Calculations on zinc-blende GaP (space group F-43m) (+2% biaxial strain in the (110) plane, other dimensions held) with GFN1-xTB (tight binding) yield a frequency of the lowest Γ-point optical mode (negative values denote imaginary frequencies) of 273.9 1/cm.

With LAK, we obtain for CuCd (space group Pm-3m) (+1% biaxial strain in the (001) plane) a mean atomic volume of 17.2 Å3/atom.